Simulation summary

[rev-vdW-DF2] NH₂/NH-terminated β-Si₃N₄(0001) (6.0 NH₂ nm⁻², 6.0 NH nm⁻²), band of the free N-H stretch of weakly hydrogen-bonded NH2 bonded to Si (one mode per cell) at the reacting site after the step N-HfCl3* + NH3 → N-HfCl2(NH2)* + HCl (earlier: HfCl4 binds at N-H and loses Cl as HCl), cell area 1.5 nm² (remark: the product may have lower forms): mean length of the stretching bonds = 1.022 Å
[scalar-relativistic ωB97M-V] arsenic–palladium neutral-atom pair in isolation, lowest state identified, spin-unrestricted SCF (remark: unlike r2SCAN's): net number of unpaired spins (1.6 Å apart) = 3, net number of unpaired spins (1.8 Å apart) = 3
[LAK on r2SCAN geometries] a-InZnO (In:Zn = 1:3), Zn atom (neighbours O at 1.91, 1.93, 1.95 and 1.97 Å; nearest metal Zn at 2.78 Å; 2.51 Å from the defect) at interstitial H (charge +1; as a hydroxyl; nearest metals Zn at 2.4 Å, Zn at 2.5 Å, Zn at 2.5 Å, Zn at 2.5 Å and In at 2.6 Å) (remark: such values missed their lab check; a learned potential made the glass): quadrupole coupling C_Q of ⁶⁷Zn = 12.8 MHz, field-gradient asymmetry η = 0.53
[HSE06 hybrid DFT] magnesium oxide (MgO), vacancy on the Mg sublattice, lowest-energy configuration for each charge state (remark: not checked against measurements): relaxation volume (charge -2, Fermi level at the valence band top) = 4.7 Å³, relaxation volume (charge -2, Fermi level at the conduction band bottom) = -16.0 Å³, slope of the formation energy with tensile biaxial strain in the (001) plane (charge -2, Fermi level at the valence band top) = -66 meV/%, slope of the formation energy with tensile strain under uniaxial stress along [110] (charge -2, Fermi level at the valence band top) = -32 meV/%